- elemental iron in Im-3m, N–vacancy complex, ferromagnetic phase: RPBE (remark: not checked against measurements) log10 of the vacancy-to-host-atom ratio at which half of the nitrogen is trapped at 100 °C -9.8, log10 of the vacancy-to-host-atom ratio at which half of the nitrogen is trapped at 400 °C -5.5, log10 of the vacancy-to-host-atom ratio at which half of the nitrogen is trapped at 800 °C -3.6
- ruthenium monoaluminide in Pm-3m, V_Al–N complex: PBEsol on rescaled r2SCAN geometries (remark: not checked against measurements; the lone vacancy reconstructs, with one Ru atom moved from its own site to a site of Al) log10 of the vacancy-to-host-atom ratio at which half of the nitrogen is trapped at 100 °C -8.5, log10 of the vacancy-to-host-atom ratio at which half of the nitrogen is trapped at 400 °C -4.8, log10 of the vacancy-to-host-atom ratio at which half of the nitrogen is trapped at 800 °C -3.1
- OsAl in Pm-3m, V_Al–N complex: r2SCAN+rVV10 on rescaled r2SCAN geometries (remark: not checked against measurements; the lone vacancy reconstructs, with one Os atom moved from its own site to a site of Al) log10 of the vacancy-to-host-atom ratio at which half of the nitrogen is trapped at 100 °C -10.8, log10 of the vacancy-to-host-atom ratio at which half of the nitrogen is trapped at 400 °C -6.1, log10 of the vacancy-to-host-atom ratio at which half of the nitrogen is trapped at 800 °C -4.0
- Ru2Al3 in I4/mmm, V_Ru–N complex: r2SCAN (remark: not checked against measurements) log10 of the vacancy-to-host-atom ratio at which half of the nitrogen is trapped at 100 °C -15.5, log10 of the vacancy-to-host-atom ratio at which half of the nitrogen is trapped at 400 °C -8.8, log10 of the vacancy-to-host-atom ratio at which half of the nitrogen is trapped at 800 °C -5.7
- rhodium monosilicide in Pnma, V_Rh–N complex: r2SCAN+rVV10 on rescaled r2SCAN geometries (remark: not checked against measurements) log10 of the vacancy-to-host-atom ratio at which half of the nitrogen is trapped at 100 °C -30.5, log10 of the vacancy-to-host-atom ratio at which half of the nitrogen is trapped at 400 °C -17.0, log10 of the vacancy-to-host-atom ratio at which half of the nitrogen is trapped at 800 °C -10.8
- nickel in Fm-3m, N–vacancy complex, ferromagnetic phase: PBEsol on rescaled RPBE geometries (remark: not checked against measurements) log10 of the vacancy-to-host-atom ratio at which half of the nitrogen is trapped at 100 °C -6.1, log10 of the vacancy-to-host-atom ratio at which half of the nitrogen is trapped at 400 °C -3.7, log10 of the vacancy-to-host-atom ratio at which half of the nitrogen is trapped at 800 °C -2.6